Calculated properties

[r2SCAN-D4//ωB97X-D3(BJ)] gaseous WHF4⁻, triplet, anion of: tetrafluorohydridotungsten (remark: the singlet is spin-contaminated, so the true gap is probably about twice this): E(singlet) − E(triplet) = 0.38 eV
[ωB97M-V//ωB97X-D3(BJ)] gaseous Mo(NtBu)Cl⁻, triplet, anion of: (tert-butylimido)chloromolybdenum (remark: the singlet is spin-contaminated, so the true gap is probably about twice this): E(singlet) − E(triplet) = 0.43 eV
[ωB97M-V//ωB97X-D3(BJ)] gaseous CuFCl⁺, triplet, cation of: chlorofluorocopper (remark: the singlet is spin-contaminated, so the true gap is probably about twice this; a ground state's spin is unsure): E(singlet) − E(triplet) = 0.02 eV
[ωB97M-V//ωB97X-D3(BJ)] gaseous OsOCl3⁺, triplet, cation of: trichlorooxoosmium (remark: the singlet is spin-contaminated, so the true gap is probably about twice this): E(singlet) − E(triplet) = 0.22 eV
[r2SCAN-D4//ωB97X-D3(BJ)] gaseous RhHF2, name: difluorohydridorhodium (remark: the singlet is spin-contaminated, so the true gap is probably about twice this): E(singlet) − E(triplet) = 0.32 eV
[r2SCAN-D4//ωB97X-D3(BJ)] gaseous Mo(O2CH)3⁺, triplet, cation of: tris(formato)molybdenum (remark: the singlet is spin-contaminated, so the true gap is probably about twice this): E(singlet) − E(triplet) = 0.41 eV
[B2GP-PLYP-D3(BJ)//ωB97X-D3(BJ)] gaseous TiCpH, name: (cyclopentadienyl)hydridotitanium (remark: the singlet is spin-contaminated, so the true gap is probably about twice this): E(singlet) − E(triplet) = 0.36 eV
[B2GP-PLYP-D3(BJ)//ωB97X-D3(BJ)] gaseous MoCpCl2⁺, triplet, cation of: dichloro(cyclopentadienyl)molybdenum (remark: the singlet is spin-contaminated, so the true gap is probably about twice this): E(singlet) − E(triplet) = 0.22 eV
[ωB97M-V//ωB97X-D3(BJ)] gaseous Mo(NtBu)(OH)⁻, triplet, anion of: (tert-butylimido)(hydroxo)molybdenum (remark: the singlet is spin-contaminated, so the true gap is probably about twice this): E(singlet) − E(triplet) = 0.42 eV
[ωB97M-V//ωB97X-D3(BJ)] gaseous FeCp(CO)2⁺, triplet, cation of: dicarbonyl(cyclopentadienyl)iron (remark: the singlet is spin-contaminated, so the true gap may differ much): E(singlet) − E(triplet) = 0.29 eV
[r2SCAN-D4//ωB97X-D3(BJ)] gaseous Si(NC4H8)⁻, triplet, anion of: (pyrrolidino)silicon (remark: the singlet is spin-contaminated, so the true gap may differ much; a ground state's spin is unsure): E(singlet) − E(triplet) = 0.13 eV
[r2SCAN-D4//ωB97X-D3(BJ)] gaseous MoCl4, name: molybdenum tetrachloride (remark: the singlet is spin-contaminated, so the true gap is probably about twice this): E(singlet) − E(triplet) = 0.41 eV
[PBE0-D3(BJ)//ωB97X-D3(BJ)] gaseous MoHCl4⁻, triplet, anion of: tetrachlorohydridomolybdenum (remark: the singlet is spin-contaminated, so the true gap is probably about twice this): E(singlet) − E(triplet) = 0.36 eV
[PBE0-D3(BJ)//ωB97X-D3(BJ)] gaseous TeCl⁺, triplet, cation of: tellurium monochloride (remark: the singlet is spin-contaminated, so the true gap is probably about twice this): E(singlet) − E(triplet) = 0.31 eV
[ωB97M-V//ωB97X-D3(BJ)] gaseous ReO(NH2), name: amidooxorhenium (remark: the singlet is spin-contaminated, so the true gap is probably about twice this): E(singlet) − E(triplet) = 0.33 eV
[B2GP-PLYP-D3(BJ)//ωB97X-D3(BJ)] gaseous TaH2Cl, name: chlorodihydridotantalum (remark: the singlet is spin-contaminated, so the true gap is probably about twice this): E(singlet) − E(triplet) = 0.22 eV